{"compound": "cubic TiTaV₄", "space_group": "F4̄3m", "method": "r²SCAN", "3d orbital population per Ti atom (occupied states)": 2.8, "barycentre of the filled part of the Ti 3d band referenced to the Fermi energy [eV]": -0.91, "5d orbital population per Ta atom (occupied states)": 4.1, "barycentre of the filled part of the Ta 5d band referenced to the Fermi energy [eV]": -1.29, "3d orbital population per V atom (occupied states)": 4.0, "barycentre of the filled part of the V 3d band referenced to the Fermi energy [eV]": -1.13}
{"compound": "hexagonal WMo₂Te₄Se₂", "space_group": "P6̄m2", "method": "r2SCAN+rVV10", "calculated rate of change of the minimum vertical gap with the natural logarithm of volume [eV]": -1.20, "K [GPa]": 31.6}
{"compound": "monoclinic TlMnInI₄", "space_group": "P2₁/m", "method": "r2SCAN+U+rVV10", "Mn spin moment magnitude (with SOC) [Bohr magnetons]": 4.49}
{"compound": "NdP3O9", "space_group": "C2221", "method": "r²SCAN", "conduction-band density-of-states effective mass [m0]": 0.58, "effective density of states in the conduction band at room temperature [cm⁻³]": 1.1e+19, "energy separation to the next conduction band [eV]": 0.36, "mh [m0]": 3.5, "mdh* [m0]": 8.6, "effective density of states at the valence band edge at room temperature [cm⁻³]": 6.3e+20}
{"compound": "YCu2Ge2", "space_group": "P4/nmm", "method": "r²SCAN", "interband contribution to ε2 at 3 eV": 14, "interband contribution to ε2 at 5 eV": 8.6}
{"compound": "tetragonal Tl₂CuCdCl₆", "space_group": "I4/m", "method": "r2SCAN+U+rVV10", "Cu–Cl nearest-neighbor distance [Å]": 2.29, "Cd–Cl nearest-neighbor distance [Å]": 2.53, "Tl–Cl nearest-neighbor distance [Å]": 3.26}
{"compound": "tetragonal Cu₅GaAl₂", "space_group": "I4/mmm", "method": "r²SCAN", "absorption cross section per unit volume of a small sphere in water from 400 to 700 nm [μm²/μm³]": 14, "absorption cross section per unit volume of a small sphere in water from 700 to 1350 nm [μm²/μm³]": 4.9}
{"compound": "hexagonal Ba₃Sr₃AgIn₂", "space_group": "P6̄2m", "method": "r²SCAN", "absolute value of the nuclear quadrupole coupling constant of indium [MHz]": 290, "highest pure quadrupole resonance frequency of indium [MHz]": 48.3}